crystal; symmetry; system; method; ΔV/V [%]
Ba2SnTiO6; P4/mmm; at 2 gigapascals; r²SCAN; -1.145